Crystal  Space group  Method  Result
La$_{2}$Pd$_{9}$Bi  P4/mmm  DFT-r2SCAN  elastic modulus c$_{11}$ 180 GPa; elastic modulus c$_{12}$ 93.6 GPa; elastic modulus c$_{13}$ 101 GPa; elastic modulus c$_{33}$ 175 GPa; elastic modulus c$_{44}$ 52.1 GPa; elastic modulus c$_{66}$ 44.0 GPa
Pt$_{6}$ZnSb  Fm$\bar{3}$m  DFT-r2SCAN  elastic modulus c$_{11}$ 285 GPa; elastic modulus c$_{12}$ 194 GPa; elastic modulus c$_{44}$ 72.2 GPa
Na$_{3}$Fe$_{2}$S$_{4}$  Pnma  DFT-r2SCAN  elastic modulus c$_{11}$ 54.6 GPa; elastic modulus c$_{12}$ 11.2 GPa; elastic modulus c$_{13}$ 13.0 GPa; elastic modulus c$_{22}$ 64.9 GPa; elastic modulus c$_{23}$ 15.8 GPa; elastic modulus c$_{33}$ 43.7 GPa
Pd3PtBi2  Immm  DFT-r2SCAN  elastic modulus c$_{44}$ 14.3 GPa; elastic modulus c$_{55}$ 14.2 GPa; elastic modulus c$_{66}$ 42.6 GPa
CsRu(NH$_{3}$)$_{6}$(ClO$_{4}$)$_{2}$Cl$_{2}$  R$\bar{3}$  r2SCAN+rVV10  elastic modulus c$_{11}$ 25.9 GPa; elastic modulus c$_{12}$ 17.9 GPa; elastic modulus c$_{13}$ 17.3 GPa; elastic modulus c$_{33}$ 47.6 GPa; elastic modulus c$_{44}$ 11.6 GPa; elastic modulus c$_{14}$ 1.3 GPa
AgCuHgSnS4  I-4  DFT-r2SCAN  elastic modulus c$_{16}$ -0.6 GPa
BaNb$_{2}$V$_{2}$O$_{11}$  R$\bar{3}$m  DFT-r2SCAN  elastic modulus c$_{11}$ 178 GPa; elastic modulus c$_{12}$ 81.7 GPa; elastic modulus c$_{13}$ 55.1 GPa; elastic modulus c$_{33}$ 119 GPa; elastic modulus c$_{44}$ 38.1 GPa; elastic modulus c$_{14}$ 11.3 GPa
AgCuGe$_{2}$Te$_{4}$  Fmm2  r2SCAN+rVV10  elastic modulus c$_{11}$ 54.1 GPa; elastic modulus c$_{12}$ 35.2 GPa; elastic modulus c$_{13}$ 26.4 GPa; elastic modulus c$_{22}$ 113 GPa; elastic modulus c$_{23}$ 47.6 GPa; elastic modulus c$_{33}$ 36.4 GPa
La2ZnSnS5  Cmc21  DFT-r2SCAN  elastic modulus c$_{44}$ 26.0 GPa; elastic modulus c$_{55}$ 52.6 GPa; elastic modulus c$_{66}$ 31.8 GPa
C$_{20}$H$_{14}$F$_{4}$O$_{4}$  P$\bar{1}$  r2SCAN+rVV10  elastic modulus c$_{44}$ 21.3 GPa; elastic modulus c$_{55}$ 7.9 GPa; elastic modulus c$_{66}$ 2.0 GPa; elastic modulus c$_{14}$ -1.5 GPa; elastic modulus c$_{15}$ 0.0 GPa; elastic modulus c$_{16}$ 1.1 GPa
La$_{6}$As$_{2}$P$_{3}$S  C2/m  r2SCAN+rVV10  elastic modulus c$_{46}$ -9.2 GPa
FeAlW2O8  P-1  r2SCAN+U  elastic modulus c$_{24}$ -8.7 GPa; elastic modulus c$_{25}$ -23.0 GPa; elastic modulus c$_{26}$ -13.4 GPa; elastic modulus c$_{34}$ -0.8 GPa; elastic modulus c$_{35}$ -24.0 GPa; elastic modulus c$_{36}$ 1.6 GPa
TaPd$_{5}$  Cmmm  DFT-r2SCAN  elastic modulus c$_{11}$ 280 GPa; elastic modulus c$_{12}$ 166 GPa; elastic modulus c$_{13}$ 161 GPa; elastic modulus c$_{22}$ 274 GPa; elastic modulus c$_{23}$ 157 GPa; elastic modulus c$_{33}$ 284 GPa
PbGa$_{2}$Br$_{8}$  C2/m  r2SCAN+rVV10  elastic modulus c$_{44}$ 3.8 GPa; elastic modulus c$_{55}$ 4.9 GPa; elastic modulus c$_{66}$ 0.6 GPa; elastic modulus c$_{15}$ -3.6 GPa; elastic modulus c$_{25}$ 0.2 GPa; elastic modulus c$_{35}$ 2.2 GPa
Sr$_{2}$ScMoO$_{6}$  C2/m  r2SCAN+U  elastic modulus c$_{11}$ 270 GPa; elastic modulus c$_{12}$ 93.0 GPa; elastic modulus c$_{13}$ 120 GPa; elastic modulus c$_{22}$ 278 GPa; elastic modulus c$_{23}$ 98.9 GPa; elastic modulus c$_{33}$ 284 GPa
In2TeS5  P1  r2SCAN+rVV10  elastic modulus c$_{45}$ -1.3 GPa; elastic modulus c$_{46}$ -3.6 GPa; elastic modulus c$_{56}$ 0.2 GPa
Y$_{8}$NiZn$_{2}$  C2/m  DFT-r2SCAN  elastic modulus c$_{44}$ 36.7 GPa; elastic modulus c$_{55}$ 8.3 GPa; elastic modulus c$_{66}$ 38.0 GPa; elastic modulus c$_{15}$ 1.0 GPa; elastic modulus c$_{25}$ 0.9 GPa; elastic modulus c$_{35}$ -7.5 GPa
CFTSe (Cu$_{2}$FeSnSe$_{4}$)  I$\bar{4}$2m  DFT-r2SCAN  elastic modulus c$_{11}$ 84.8 GPa; elastic modulus c$_{12}$ 57.6 GPa; elastic modulus c$_{13}$ 52.7 GPa; elastic modulus c$_{33}$ 82.1 GPa; elastic modulus c$_{44}$ 32.7 GPa; elastic modulus c$_{66}$ 38.0 GPa
BaMgAg$_{2}$  R$\bar{3}$m  DFT-r2SCAN  elastic modulus c$_{11}$ 68.5 GPa; elastic modulus c$_{12}$ 30.9 GPa; elastic modulus c$_{13}$ 19.2 GPa; elastic modulus c$_{33}$ 47.9 GPa; elastic modulus c$_{44}$ 12.2 GPa; elastic modulus c$_{14}$ -0.6 GPa
bismuth(III) selenide (Bi$_{2}$Se$_{3}$)  P2$_{1}$/m  r2SCAN+rVV10  elastic modulus c$_{46}$ 7.8 GPa
Sc2Co3Ge  P63/mmc  DFT-r2SCAN  elastic modulus c$_{11}$ 259 GPa; elastic modulus c$_{12}$ 89.6 GPa; elastic modulus c$_{13}$ 68.0 GPa; elastic modulus c$_{33}$ 221 GPa; elastic modulus c$_{44}$ 54.6 GPa
Ca$_{2}$ZrWO$_{6}$  P2$_{1}$/c  r2SCAN+U  elastic modulus c$_{11}$ 252 GPa; elastic modulus c$_{12}$ 159 GPa; elastic modulus c$_{13}$ 90.9 GPa; elastic modulus c$_{22}$ 288 GPa; elastic modulus c$_{23}$ 88.1 GPa; elastic modulus c$_{33}$ 326 GPa
PtAgAu  C2/m  DFT-r2SCAN  elastic modulus c$_{11}$ 248 GPa; elastic modulus c$_{12}$ 150 GPa; elastic modulus c$_{13}$ 128 GPa; elastic modulus c$_{22}$ 202 GPa; elastic modulus c$_{23}$ 147 GPa; elastic modulus c$_{33}$ 199 GPa
calcium iridate (CaIrO$_{3}$)  Cmcm  DFT-r2SCAN  elastic modulus c$_{44}$ 67.7 GPa; elastic modulus c$_{55}$ 55.6 GPa; elastic modulus c$_{66}$ 80.2 GPa
Ti$_{4}$Nb$_{4}$Zn  I4/mmm  DFT-r2SCAN  elastic modulus c$_{11}$ 202 GPa; elastic modulus c$_{12}$ 96.3 GPa; elastic modulus c$_{13}$ 120 GPa; elastic modulus c$_{33}$ 184 GPa; elastic modulus c$_{44}$ 45.6 GPa; elastic modulus c$_{66}$ 50.4 GPa
Ga$_{2}$SbOCl$_{7}$  P2$_{1}$/m  r2SCAN+rVV10  elastic modulus c$_{46}$ -1.9 GPa
SrMoF$_{7}$  P2$_{1}$  r2SCAN+U  elastic modulus c$_{44}$ 29.7 GPa; elastic modulus c$_{55}$ 31.9 GPa; elastic modulus c$_{66}$ 29.9 GPa; elastic modulus c$_{15}$ 5.2 GPa; elastic modulus c$_{25}$ -4.5 GPa; elastic modulus c$_{35}$ 12.5 GPa
Pd$_{9}$AuIn$_{2}$  P4/mmm  DFT-r2SCAN  elastic modulus c$_{11}$ 190 GPa; elastic modulus c$_{12}$ 151 GPa; elastic modulus c$_{13}$ 156 GPa; elastic modulus c$_{33}$ 189 GPa; elastic modulus c$_{44}$ 70.0 GPa; elastic modulus c$_{66}$ 64.3 GPa
La$_{8}$CoAg$_{2}$  C2/m  DFT-r2SCAN  elastic modulus c$_{46}$ -2.7 GPa
C$_{18}$H$_{24}$N$_{4}$O$_{8}$S$_{2}$  P$\bar{1}$  r2SCAN+rVV10  elastic modulus c$_{44}$ 7.2 GPa; elastic modulus c$_{55}$ 10.8 GPa; elastic modulus c$_{66}$ 12.1 GPa; elastic modulus c$_{14}$ 3.5 GPa; elastic modulus c$_{15}$ -9.5 GPa; elastic modulus c$_{16}$ -1.2 GPa
PrInO3  Pnma  DFT-r2SCAN  elastic modulus c$_{11}$ 264 GPa; elastic modulus c$_{12}$ 126 GPa; elastic modulus c$_{13}$ 132 GPa; elastic modulus c$_{22}$ 215 GPa; elastic modulus c$_{23}$ 115 GPa; elastic modulus c$_{33}$ 249 GPa
MgHfZnIn  Pmmm  DFT-r2SCAN  elastic modulus c$_{44}$ 66.1 GPa; elastic modulus c$_{55}$ 65.3 GPa; elastic modulus c$_{66}$ 74.4 GPa